Computed values

an O vacancy with added H near the interface of HfO2/SiO2 on Si(001) (0.1 Å into the amorphous SiO2 from interface 1, the upper (001) face of Si against SiO2) was studied in HISS (remark: one site in one model; a metastable level in HSE06; the same calculation in HSE06 missed its lab check), where its transition level above valence band of Si (+1/0) equals 1.03 eV and its transition level above valence band of Si (0/-1) equals 1.10 eV. a Si vacancy near the interface of nitrided SiO2 on Si(110) (2.7 Å into the Si from interface 1, at a site bonded to 4 Si) was studied in TASK (remark: one site in one model; a nearby site is lower; a lower state of another sort isn't counted; the defect moves or rebonds away from this site; includes a wider rearrangement of the stack; its rebonding leaves an atom further out short of a bond; not converged with the cell's size; the same calculation in HSE06 missed its lab check), where its transition level above valence band of Si (+1/0) equals 0.07 eV.